Relaxed structures from a DFT study of interstitial Ag at the perfect screw dislocation in CdTe (F-43m)

They can include metastable forms and reference structures, such as a clean host or a free molecule. Learned potentials proposed many of the starting structures, and made any amorphous part.

The defect in the dipole's cell (AgCd288Te288), relaxed in r2SCAN:
577
Lattice="24.4714 -22.6404 2.3182 23.7863 22.6404 -2.3204 0 0 18.5481" pbc="T T T"
Te 14.291 10.799 -1.044
Cd 33.042 11.857 -0.908
Cd 30.344 8.1 -0.827
Te 19.646 7.009 -0.718
Te 27.679 7.126 -0.673
Te 30.357 10.929 -0.728
Cd 16.967 11.719 -0.743
Cd 22.31 7.985 -0.637
Te 22.322 10.821 -0.609
Cd 24.987 11.798 -0.603
Te 16.957 14.556 -0.621
Cd 27.643 15.605 -0.507
Te 24.979 14.63 -0.435
Cd 19.624 15.52 -0.445
Te 27.59 18.433 -0.219
Te 19.571 18.346 -0.121
Cd 22.229 19.331 -0.108
Te 2.293 -0.458 0.238
Cd 45.185 0.443 0.336
Cd 4.95 0.517 0.287
Cd 14.448 -3.309 0.476
Te 42.519 -0.537 0.466
Te 10.303 -0.437 0.511
Te 4.909 3.344 0.554
Te 36.273 -4.274 0.753
Cd 37.156 0.444 0.81
Cd 39.774 4.212 0.774
Cd 7.575 4.291 0.755
Te 7.576 7.127 0.814
Te 37.087 3.274 0.999
Te 39.743 7.047 0.971
Cd 10.265 8.012 1.098
Cd 36.081 -7.119 1.162
Cd 34.39 8.053 1.226
Te 12.951 3.241 1.298
Cd 12.951 11.747 1.251
Cd 11.921 -6.957 1.409
Cd 12.923 0.405 1.405
Te 15.63 6.996 1.389
Te 34.376 10.889 1.388
Cd 15.636 4.157 1.548
Cd 31.67 4.356 1.474
Te 31.693 7.177 1.48
Te 9.252 -7.945 1.614
Te 34.406 -0.23 1.558
Cd 18.301 7.946 1.588
Te 18.31 10.783 1.578
Cd 29.003 11.849 1.607
Te 11.93 -4.124 1.726
Te 20.993 3.253 1.734
Te 29.019 3.372 1.707
Te 23.662 7.067 1.685
Cd 26.326 8.044 1.651
Te 26.337 10.877 1.708
Cd 20.976 11.75 1.708
Te 18.347 -0.57 1.847
Cd 23.653 4.234 1.776
Te 28.999 14.681 1.793
Cd 34.098 -2.956 1.869
Cd 29.004 0.552 1.909
Te 20.968 14.583 1.863
Cd 23.63 15.56 1.895
Cd 6.465 -3.228 1.983
Te 26.369 -0.456 2.016
Cd 20.999 0.422 1.959
Cd 38.795 -3.318 2.081
Cd 26.235 19.37 2.123
Te 23.577 18.387 2.185
Cd 26.458 -3.267 2.427
Te 23.825 -4.271 2.451
Te 31.747 -4.23 2.5
Cd 18.507 -3.353 2.508
Te 46.537 -0.497 2.631
Te 6.291 -0.439 2.589
Cd 0.941 0.479 2.576
Cd 24.019 -18.405 2.837
Cd 23.943 -7.094 2.776
Te 15.86 -4.302 2.801
Cd 41.149 0.402 2.83
Cd 8.937 0.536 2.834
Te 21.349 -19.369 2.903
Te 21.283 -8.061 2.853
Te 29.332 -7.98 2.862
Te 24.005 -15.571 2.966
Cd 26.675 -14.612 2.977
Te 26.673 -11.773 2.952
Cd 21.3 -10.894 2.982
Cd 29.345 -10.827 3.039
Cd 32.02 -7.086 2.981
Cd 18.638 -14.669 3.088
Te 18.629 -11.835 3.148
Cd 15.922 -7.119 3.106
Te 38.479 -0.61 3.052
Te 41.105 3.24 3.07
Te 8.927 3.359 3.084
Te 34.733 -11.781 3.273
Cd 38.408 8.019 3.314
Ag 36.339 -4.35 3.414
Cd 35.752 4.245 3.356
Te 11.603 7.048 3.442
Cd 13.263 -10.803 3.505
Te 37.417 -8.04 3.535
Te 35.73 7.08 3.519
Cd 11.603 4.205 3.584
Te 14.291 10.786 3.587
Te 13.255 -7.967 3.685
Cd 14.29 7.947 3.686
Cd 33.041 11.856 3.731
Te 14.304 -0.659 3.843
Te 33.04 3.44 3.774
Cd 30.343 8.099 3.815
Cd 32.97 0.637 3.908
Te 16.969 3.193 3.889
Te 19.643 7.01 3.917
Te 30.357 10.928 3.911
Cd 16.964 11.714 3.889
Cd 40.096 -7.13 4.012
Cd 7.891 -7.018 3.959
Cd 19.631 4.172 4.036
Cd 27.663 4.295 4.03
Te 27.678 7.125 3.966
Cd 22.307 7.986 3.999
Te 22.319 10.822 4.026
Cd 24.984 11.799 4.033
Te 16.969 14.549 4.001
Cd 16.949 0.347 4.121
Te 25.007 3.311 4.103
Cd 27.641 15.606 4.129
Cd 10.467 -3.174 4.168
Te 30.366 -0.406 4.239
Te 24.977 14.631 4.201
Cd 19.63 15.522 4.189
Te 7.824 -4.181 4.264
Te 22.368 -0.509 4.303
Cd 25.016 0.484 4.322
Te 40.045 -4.312 4.438
Te 27.589 18.433 4.416
Cd 42.709 -3.34 4.532
Te 19.584 18.346 4.507
Cd 22.237 19.335 4.522
Te 19.852 -4.307 4.84
Te 27.794 -4.24 4.767
Cd 22.494 -3.316 4.757
Cd 30.395 -3.191 4.783
Te 2.29 -0.46 4.875
Cd 4.948 0.515 4.925
Cd 45.176 0.436 4.977
Te 25.366 -19.333 5.146
Te 25.298 -8.023 5.108
Cd 14.447 -3.31 5.113
Te 42.51 -0.543 5.111
Te 10.302 -0.439 5.148
Cd 19.995 -18.445 5.241
Cd 28.032 -18.37 5.193
Cd 19.935 -7.127 5.168
Cd 27.963 -7.064 5.162
Te 4.906 3.341 5.191
Te 28.023 -15.534 5.299
Cd 22.652 -14.655 5.291
Te 22.649 -11.818 5.299
Cd 25.317 -10.859 5.265
Te 19.98 -15.609 5.394
Cd 30.696 -14.592 5.439
Te 30.694 -11.751 5.376
Te 17.271 -8.066 5.417
Te 33.385 -7.995 5.357
Cd 39.773 4.207 5.418
Cd 7.572 4.285 5.393
Cd 17.282 -10.897 5.478
Cd 37.178 0.408 5.475
Te 7.57 7.119 5.452
Cd 33.379 -10.85 5.569
Te 37.092 3.247 5.636
Te 39.742 7.042 5.609
Cd 10.257 8.001 5.738
Te 14.6 -11.786 5.796
Cd 36.089 -7.303 5.93
Te 12.95 3.238 5.936
Cd 34.39 8.048 5.864
Cd 12.968 11.663 5.923
Cd 11.921 -6.958 6.046
Te 36.287 -4.452 6.048
Cd 12.922 0.403 6.042
Te 15.627 6.993 6.026
Te 34.376 10.884 6.025
Cd 31.675 4.343 6.116
Te 31.695 7.166 6.118
Te 34.417 -0.246 6.193
Cd 15.636 4.155 6.184
Cd 18.298 7.944 6.224
Te 18.309 10.78 6.212
Cd 29.001 11.851 6.244
Te 9.251 -7.946 6.252
Te 29.021 3.364 6.345
Te 23.659 7.068 6.321
Cd 26.323 8.045 6.288
Te 26.334 10.878 6.344
Cd 20.974 11.752 6.344
Te 11.929 -4.125 6.362
Te 20.99 3.254 6.37
Cd 23.65 4.235 6.413
Te 28.997 14.682 6.429
Te 18.346 -0.571 6.483
Te 20.967 14.584 6.501
Cd 23.629 15.562 6.532
Cd 6.464 -3.229 6.619
Cd 34.075 -2.941 6.638
Cd 20.997 0.423 6.596
Cd 29.012 0.544 6.556
Te 26.375 -0.46 6.655
Te 23.58 18.389 6.82
Cd 26.237 19.372 6.759
Cd 38.799 -3.368 6.912
Te 23.837 -4.268 7.091
Te 31.714 -4.245 7.133
Cd 18.506 -3.354 7.144
Cd 26.476 -3.271 7.075
Te 6.29 -0.44 7.226
Cd 0.942 0.482 7.213
Te 46.538 -0.495 7.269
Cd 23.943 -7.092 7.414
Te 15.859 -4.303 7.438
Te 21.347 -19.373 7.542
Cd 24.016 -18.408 7.475
Te 21.283 -8.061 7.49
Te 29.333 -7.981 7.501
Cd 41.142 0.396 7.481
Cd 8.936 0.533 7.472
Te 24.004 -15.573 7.604
Cd 26.674 -14.614 7.616
Te 26.672 -11.775 7.59
Cd 21.299 -10.894 7.62
Cd 32.026 -7.095 7.648
Cd 18.636 -14.671 7.727
Cd 29.343 -10.826 7.682
Cd 15.921 -7.12 7.743
Te 38.48 -0.617 7.732
Te 41.106 3.236 7.712
Te 8.925 3.355 7.723
Te 18.628 -11.837 7.786
Te 34.73 -11.797 7.915
Cd 35.757 4.232 7.992
Cd 38.406 8.016 7.952
Cd 13.262 -10.806 8.143
Te 11.602 7.041 8.082
Te 37.468 -8.154 8.247
Cd 11.601 4.199 8.223
Te 35.73 7.07 8.154
Te 13.254 -7.969 8.322
Cd 14.295 7.917 8.342
Te 14.31 10.749 8.26
Te 33.047 3.419 8.412
Cd 30.341 8.098 8.448
Cd 33.04 11.856 8.366
Te 14.304 -0.66 8.481
Te 16.967 3.192 8.527
Te 30.355 10.927 8.547
Cd 16.977 11.7 8.535
Cd 40.118 -7.151 8.643
Cd 7.89 -7.018 8.596
Cd 32.995 0.613 8.575
Te 19.642 7.009 8.553
Te 27.677 7.124 8.601
Cd 22.305 7.987 8.636
Te 25.006 3.31 8.738
Cd 19.63 4.171 8.673
Cd 27.663 4.294 8.665
Te 22.318 10.823 8.662
Cd 24.983 11.8 8.67
Te 16.979 14.528 8.652
Cd 10.467 -3.176 8.805
Cd 16.948 0.347 8.758
Te 24.977 14.633 8.838
Cd 19.629 15.514 8.834
Cd 27.642 15.608 8.767
Te 7.823 -4.181 8.901
Te 22.367 -0.508 8.939
Te 30.379 -0.418 8.878
Cd 25.016 0.483 8.956
Te 27.591 18.436 9.052
Te 40.127 -4.366 9.162
Cd 42.749 -3.352 9.179
Te 19.612 18.339 9.16
Cd 22.257 19.336 9.167
Te 27.816 -4.236 9.417
Cd 22.494 -3.316 9.391
Te 19.851 -4.307 9.476
Cd 30.432 -3.202 9.455
Te 2.293 -0.457 9.511
Cd 45.176 0.438 9.617
Cd 4.949 0.519 9.561
Te 25.298 -8.021 9.744
Cd 14.446 -3.311 9.749
Te 25.369 -19.33 9.783
Cd 28.034 -18.363 9.831
Cd 19.935 -7.127 9.805
Cd 27.963 -7.062 9.798
Te 42.518 -0.552 9.751
Te 10.302 -0.44 9.786
Te 4.908 3.345 9.828
Cd 19.994 -18.446 9.879
Te 28.029 -15.527 9.936
Cd 22.652 -14.654 9.928
Te 22.649 -11.818 9.936
Cd 25.317 -10.858 9.903
Te 19.98 -15.61 10.032
Te 30.713 -11.734 10.01
Te 33.437 -7.954 9.994
Cd 7.573 4.293 10.029
Cd 30.702 -14.576 10.076
Cd 17.281 -10.898 10.115
Te 17.271 -8.067 10.054
Te 36.324 -4.275 10.09
Cd 37.141 0.404 10.146
Cd 39.771 4.204 10.058
Te 7.575 7.128 10.088
Cd 33.399 -10.805 10.201
Te 39.742 7.04 10.247
Te 37.091 3.247 10.279
Te 14.599 -11.789 10.433
Cd 10.262 8.015 10.371
Cd 36.13 -7.041 10.503
Cd 34.39 8.047 10.496
Cd 12.954 11.737 10.532
Te 12.951 3.235 10.575
Cd 11.92 -6.959 10.683
Cd 12.922 0.4 10.68
Cd 31.676 4.343 10.743
Te 15.635 6.98 10.679
Te 31.694 7.166 10.749
Te 34.376 10.884 10.66
Cd 15.639 4.143 10.828
Te 9.25 -7.947 10.888
Te 34.407 -0.303 10.86
Cd 18.304 7.937 10.867
Cd 26.323 8.045 10.923
Te 18.317 10.772 10.861
Cd 29 11.851 10.88
Te 11.929 -4.126 11
Te 20.99 3.254 11.006
Te 29.022 3.362 10.978
Cd 23.65 4.235 11.048
Te 23.659 7.068 10.957
Te 26.334 10.879 10.98
Cd 20.98 11.747 10.986
Te 18.346 -0.57 11.12
Te 20.974 14.579 11.144
Te 28.997 14.683 11.066
Cd 20.997 0.423 11.232
Cd 29.016 0.541 11.185
Cd 23.633 15.561 11.172
Cd 6.466 -3.226 11.256
Cd 34.232 -3.065 11.301
Te 26.375 -0.458 11.289
Cd 26.247 19.374 11.399
Te 23.592 18.388 11.465
Cd 38.563 -3.439 11.56
Te 23.833 -4.269 11.726
Cd 26.47 -3.269 11.707
Te 31.778 -4.222 11.802
Cd 18.506 -3.353 11.78
Te 46.545 -0.494 11.906
Te 6.292 -0.437 11.862
Cd 0.947 0.485 11.85
Cd 24.018 -18.406 12.112
Te 21.283 -8.061 12.127
Te 29.338 -7.979 12.133
Cd 23.943 -7.093 12.05
Te 15.858 -4.303 12.074
Cd 41.127 0.378 12.11
Cd 8.938 0.538 12.108
Te 21.349 -19.371 12.18
Te 24.006 -15.571 12.24
Te 26.677 -11.772 12.226
Cd 26.676 -14.611 12.252
Cd 21.299 -10.894 12.257
Cd 29.348 -10.823 12.312
Cd 32.026 -7.075 12.258
Te 41.103 3.224 12.348
Cd 18.635 -14.672 12.364
Te 18.628 -11.837 12.423
Cd 15.921 -7.12 12.38
Te 38.469 -0.634 12.382
Te 8.928 3.362 12.358
Te 34.734 -11.781 12.546
Cd 35.752 4.242 12.624
Cd 38.407 8.019 12.588
Te 11.605 7.051 12.715
Cd 13.262 -10.806 12.779
Te 37.44 -8.074 12.823
Te 35.729 7.079 12.791
Cd 11.604 4.208 12.858
Te 14.299 10.784 12.87
Te 13.254 -7.969 12.958
Te 33.042 3.433 13.045
Cd 14.291 7.948 12.969
Cd 33.041 11.857 13.001
Te 14.305 -0.66 13.119
Cd 30.342 8.098 13.081
Cd 7.889 -7.016 13.233
Cd 32.989 0.627 13.185
Te 16.971 3.189 13.171
Te 19.646 7.007 13.197
Te 27.678 7.124 13.235
Te 30.356 10.928 13.181
Cd 16.971 11.711 13.169
Cd 40.101 -7.152 13.273
Cd 19.633 4.169 13.313
Cd 27.665 4.293 13.296
Cd 22.309 7.985 13.275
Te 22.322 10.821 13.304
Cd 24.986 11.799 13.309
Te 16.973 14.543 13.284
Cd 10.466 -3.173 13.443
Cd 16.95 0.344 13.398
Te 25.007 3.311 13.373
Cd 27.642 15.608 13.405
Te 7.823 -4.179 13.539
Te 30.375 -0.409 13.516
Te 24.978 14.631 13.479
Cd 19.631 15.517 13.466
Te 22.367 -0.508 13.575
Cd 25.015 0.484 13.59
Te 40.099 -4.35 13.738
Te 27.591 18.435 13.696
Cd 42.731 -3.339 13.793
Te 19.598 18.344 13.779
Cd 22.248 19.335 13.799
Te 27.811 -4.236 14.047
Cd 22.491 -3.316 14.026
Te 19.85 -4.307 14.112
Cd 30.42 -3.195 14.078
Te 2.297 -0.456 14.148
Cd 45.18 0.439 14.25
Cd 4.953 0.521 14.198
Te 25.371 -19.327 14.42
Te 25.299 -8.022 14.38
Cd 19.935 -7.127 14.441
Cd 27.964 -7.062 14.428
Cd 14.447 -3.311 14.387
Te 42.519 -0.546 14.383
Te 10.303 -0.437 14.422
Cd 19.989 -18.45 14.515
Cd 28.037 -18.361 14.468
Cd 25.318 -10.858 14.537
Te 4.911 3.347 14.465
Te 28.031 -15.525 14.573
Cd 22.651 -14.656 14.564
Te 22.65 -11.819 14.572
Te 30.713 -11.733 14.646
Te 33.426 -7.954 14.62
Te 19.98 -15.613 14.669
Cd 30.703 -14.574 14.711
Te 17.271 -8.066 14.691
Te 36.277 -4.248 14.699
Cd 37.147 0.429 14.749
Cd 39.771 4.208 14.688
Cd 7.576 4.295 14.666
Te 7.577 7.13 14.724
Cd 17.281 -10.897 14.752
Cd 33.398 -10.804 14.834
Te 37.087 3.266 14.915
Te 39.743 7.044 14.882
Cd 10.264 8.017 15.006
Te 14.6 -11.786 15.07
Cd 36.108 -7.025 15.1
Cd 34.389 8.053 15.132
Te 12.952 3.242 15.21
Cd 12.953 11.74 15.158
Cd 11.92 -6.958 15.32
Cd 12.923 0.405 15.316
Te 15.629 6.998 15.308
Te 34.375 10.889 15.297
Cd 31.672 4.351 15.376
Te 31.693 7.174 15.386
Te 9.25 -7.946 15.524
Te 34.402 -0.25 15.488
Cd 15.636 4.159 15.462
Cd 18.302 7.945 15.504
Te 18.311 10.781 15.496
Cd 29.004 11.85 15.517
Te 11.928 -4.125 15.636
Te 20.994 3.253 15.646
Te 29.02 3.369 15.615
Te 23.663 7.067 15.596
Cd 26.327 8.044 15.56
Te 26.338 10.877 15.618
Cd 20.977 11.749 15.623
Cd 23.653 4.234 15.686
Te 28.999 14.681 15.703
Cd 34.157 -3 15.83
Te 18.347 -0.571 15.759
Cd 29.009 0.548 15.816
Te 20.967 14.583 15.781
Cd 23.629 15.562 15.809
Cd 6.466 -3.227 15.896
Te 26.371 -0.456 15.925
Cd 20.999 0.422 15.869
Cd 26.234 19.37 16.038
Cd 38.59 -3.393 16.077
Te 23.575 18.388 16.104
Cd 26.465 -3.268 16.336
Te 23.83 -4.269 16.361
Te 31.761 -4.217 16.431
Cd 18.505 -3.354 16.417
Te 46.545 -0.495 16.541
Te 6.293 -0.437 16.5
Cd 0.947 0.483 16.486
Cd 24.018 -18.405 16.749
Cd 23.944 -7.093 16.686
Te 15.858 -4.302 16.711
Cd 41.129 0.386 16.738
Cd 8.939 0.539 16.745
Te 21.35 -19.371 16.815
Te 21.284 -8.061 16.763
Te 29.332 -7.978 16.77
Te 24.006 -15.571 16.877
Cd 26.676 -14.611 16.888
Te 26.675 -11.772 16.862
Cd 21.3 -10.893 16.892
Cd 29.347 -10.823 16.947
Cd 32.017 -7.071 16.875
Cd 18.637 -14.67 16.999
Cd 15.921 -7.119 17.017
Te 38.466 -0.624 16.992
Te 41.102 3.229 16.981
Te 8.928 3.362 16.995
Te 18.629 -11.836 17.059
Te 34.733 -11.778 17.181
Cd 38.408 8.022 17.223
Cd 35.748 4.254 17.259
Cd 13.262 -10.803 17.416
Te 37.44 -8.062 17.425
Te 11.605 7.053 17.351
Te 35.728 7.088 17.428
Cd 11.604 4.21 17.494
Te 13.254 -7.967 17.595
Cd 14.289 7.958 17.604
Te 33.037 3.451 17.684
Te 14.305 -0.658 17.755
Cd 32.971 0.648 17.812
Te 16.97 3.193 17.803
Cd 40.102 -7.156 17.913
Cd 7.891 -7.017 17.87
Cd 19.633 4.171 17.949
Cd 27.664 4.296 17.935
Cd 16.95 0.348 18.034
Te 25.008 3.312 18.012
Cd 10.468 -3.173 18.08
Te 7.825 -4.18 18.177
Te 22.366 -0.508 18.213
Te 30.367 -0.402 18.152
Cd 25.014 0.485 18.228
Te 40.104 -4.325 18.297
Cd 42.756 -3.324 18.425
Te 19.849 -4.307 18.749
Te 27.797 -4.237 18.681
Cd 22.49 -3.316 18.662
Cd 30.398 -3.188 18.701
Te 25.299 -8.022 19.018
Te 25.37 -19.329 19.056
Cd 28.036 -18.364 19.105
Cd 19.936 -7.128 19.078
Cd 27.963 -7.063 19.067
Cd 19.99 -18.449 19.15
Te 28.029 -15.528 19.21
Cd 22.651 -14.656 19.201
Te 22.649 -11.818 19.209
Cd 25.317 -10.859 19.174
Te 19.98 -15.612 19.305
Cd 30.701 -14.58 19.349
Te 30.705 -11.738 19.283
Te 17.271 -8.065 19.327
Te 33.396 -7.97 19.252
Cd 17.282 -10.896 19.388
Cd 33.391 -10.826 19.474
Te 14.6 -11.783 19.706
